Computed values

monoclinic V2Mo5 [C2/m, No. 12], (001) facet, t_film = 6.8 Å / HSE06 / work function: 3.69 eV
rock-salt CdS [Fm-3m], V substituting for Cd, 12.5% V / HSE06+SOC / calculated energy gap between occupied and unoccupied states: 0.787 eV / total magnetization of the cell: 2.999 μ_B / largest atomic spin magnetic moment: 2.651 μ_B / highest atom-resolved orbital moment mL in absolute value: 0.067 μ_B
CaPt3Si [I4mm] / HSE06 / lowest q = 0 optical phonon frequency ν_opt (minus sign if imaginary): 96.75 1/cm
CrB2 [P63/mmc], neutral Cr-on-B antisite (site 2 of 3), 48-atom cell, Cr-rich / HSE06 (remark: doubtful: it includes the strain energy of another functional's geometry) / energy of formation: 6.44 eV
orthorhombic Ni2Zr2Ge3 [Cmcm, No. 63], (010) facet, t_film = 8.5 Å / GGA-PBEsol / surface energy per unit area: 1.01 J m⁻²
Y8C3NS4 [R-3m], P substituting for S (site 2 of 2), 1 in 8 / vdW-DF3-opt2 / near-Fermi-level density of states (DOS, window half-width ≈ 0.4 eV): 0.113 states/eV per atom
Nb3Al2C [P4132], (001) surface, 5.3 Å film / GGA-PBEsol / surface energy per unit area: 2.83 J m⁻²
A15 Nb3Pt [Pm-3n, No. 223], Ca-on-Nb substitution, 1 in every 24 substituted / r²SCAN / near-Fermi-level density of states (DOS, window half-width ≈ 0.4 eV): 0.931 states/eV per atom
hexagonal SrPtZn [P-6m2, No. 187] / r²SCAN / near-Fermi-level density of states (DOS, window half-width ≈ 0.4 eV): 0.369 states/eV per atom
Ba2Lu2O5 [C2/m] / HSE06 / a-axis length: 12.37 Å / unit-cell edge length b: 4.352 Å / lattice parameter c: 6.457 Å / volumetric mass density: 7.191 g/cm3 / average nearest-neighbor distance: 2.235 Å / lattice parameter β (conventional cell): 110.6 °
CoNiZnGe [F-43m], neutral Ge-on-Ni antisite, 32-atom cell, from the pure elements / GGA-PBEsol / energy of formation: 2.54 eV
tetragonal Cs2MgBr2Cl2 [I4/mmm, No. 139] / HSE06 / G_VRH: 8.03 GPa / polycrystalline Young's modulus (Hill): 20.74 GPa / elastic tensor component C11: 32.26 GPa / elastic tensor component C12: 13.97 GPa / elastic tensor component C13: 8.12 GPa / elastic tensor component C33: 26.56 GPa
monoclinic Ga4Al2AsSb5 [C2, No. 5], (100) facet, t_film = 6.4 Å / LDA / electron affinity χ: 4.74 eV
MgZn2CrN4 [Pmn21], Ga substituting for Zn, 1 in 8 / r²SCAN / a-axis length: 6.452 Å / unit-cell edge length b: 5.505 Å / lattice parameter c: 5.191 Å / avg. dopant–NN distance (4 neighbors): 1.942 Å / ΔV/V (per-atom volumes): 0.070 %
orthorhombic Rb2P3 [Fmmm, No. 69], neutral P vacancy (site 1 of 2), 30-atom host supercell / GGA-PBEsol / total magnetization of the cell: 1 μ_B / largest atomic spin magnetic moment: 0.129 μ_B
tetragonal NaH3ZnO3 [P4_2bc, No. 106], (110) facet, t_film = 7.6 Å / MS-PBEl / electron affinity χ: 2.54 eV
triclinic Sn3GeSe4S4 [P1, No. 1] / TM / hole conductivity effective mass (directional harmonic mean): 0.582 m_e
CaRhBi [Pnma], (100) surface, 3.6 Å film / r²SCAN / electron affinity χ: 3.33 eV
tetragonal PtS, Nb-on-Pt substitution, 1 in every 16 substituted / GGA-PBEsol (remark: doubtful) / total magnetization of the cell: 0.251 μ_B / largest atomic spin magnetic moment: 0.076 μ_B
β-Co2P2O7 / r²SCAN / formation enthalpy: -2.04 eV atom⁻¹
HfIr8 [I4/mmm] / r²SCAN / atomic volume: 14.8 Å3/atom
K2Ag2GeSe4 [Fddd], (010) surface, 13.7 Å film / PBEsol+D3(BJ) (remark: doubtful: it includes the strain energy of another functional's geometry) / surface energy per unit area: 0.52 J m⁻²
hexagonal FePd3 [P6_3/mmc, No. 194], Cu-on-Fe substitution, 1 in every 6 substituted / HSE06 / near-Fermi-level density of states (DOS, window half-width ≈ 0.4 eV): 0.438 states/eV per atom / spin polarization near the Fermi level: -45.07 % / total magnetization of the cell: 22.02 μ_B / largest atomic spin magnetic moment: 3.859 μ_B
Zr3AlC2 MAX phase [P63/mmc], Cl substituting for C, 1 in 12 / r²SCAN / near-Fermi-level density of states (DOS, window half-width ≈ 0.4 eV): 0.325 states/eV per atom
NiSiP2 [P3m1] / PET-OMat-S (machine-learned potential) / lowest q = 0 optical phonon frequency ν_opt (minus sign if imaginary): 101.2 1/cm
orthorhombic Sr2Rh4NiSb3 [C222, No. 21], Ag-on-Rh substitution (site 2 of 3), 1 in every 12 substituted / r2SCAN+rVV10 / near-Fermi-level density of states (DOS, window half-width ≈ 0.4 eV): 0.708 states/eV per atom / spin polarization near the Fermi level: -13.48 % / total magnetization of the cell: 3.49 μ_B / largest atomic spin magnetic moment: 0.872 μ_B
trigonal Mg9Zr3ZnCu23 [P31m, No. 157] / HISS / near-Fermi-level density of states (DOS, window half-width ≈ 0.4 eV): 0.331 states/eV per atom
orthorhombic Pd11Au4In9 [Cmmm, No. 65], neutral Au interstitial, 48-atom supercell, elemental reference states / r²SCAN / energy of formation: 1.62 eV
cubic CsBH4 [F-43m, No. 216], (001) facet, t_film = 14.4 Å / GGA-PBEsol / surface energy per unit area: 0.09 J m⁻²
rhombohedral BaNiCu2 [R-3m, No. 166], Pd-on-Cu substitution, 1 in every 16 substituted / GGA-PBEsol / near-Fermi-level density of states (DOS, window half-width ≈ 0.4 eV): 0.616 states/eV per atom
MgPt2Pd8 [P-1] / GGA-PBEsol / near-Fermi-level density of states (DOS, window half-width ≈ 0.4 eV): 1.280 states/eV per atom
tetragonal Cu3ZnSn2O6 [P4mm, No. 99] / vdW-DF2 / near-Fermi-level density of states (DOS, window half-width ≈ 0.4 eV): 0.428 states/eV per atom